First-principles data

Q: What does r2SCAN give for TiIr<sub>2</sub>Al (space group P4/mmm, #123) (on the lattice of TiCo2Al)?
A: The density of states within about 0.2 eV of the Fermi level is 0.764 states/eV per atom, the mean Fermi velocity is 3.338 10⁵ m/s, the elastic constant C11 is 625.4 GPa, the elastic constant C12 is 254.3 GPa, the elastic constant C13 is 443.5 GPa and the elastic constant C33 is 398.2 GPa.